r²SCAN+rVV10 with HSE06 band edges predicts that the point defect Cd(Se) in ordered Mg0.5Cd0.5Se (P-4m2) (remark: further charges may be stable) has a zero phonon line (hole capture at charge +1) of 1.63 eV, a relaxation energy (hole capture at charge +1) of 0.51 eV, a mean phonon energy (hole capture at charge +1) of 16 meV, a classical barrier to nonradiative capture (hole capture at charge +1) of 0.62 eV, an emission peak if radiative (hole capture at charge +1) of 1.12 eV and an emission width at 300 K (hole capture at charge +1) of 0.39 eV.